| formula | space group | system | functional | result |
|---|---|---|---|---|
| Y₄TlS₂ | No. 63 | - | DFT-r2SCAN | V/N 25 A^3/atom |
| Y3Pt2Ga9 | Immm | - | DFT-r2SCAN | V/N 18 A^3/atom |
| L21 Ni₂NbGa | - | - | DFT-r2SCAN | E_f -0.4 eV per atom |
| PdSi₆₄ | No. 215 | Cd interstitial | r2SCAN, against HSE06's band edges | donor CTL below the CB minimum 0.51 eV; distance of the deepest charge transition level from the closer band edge 0.51 eV |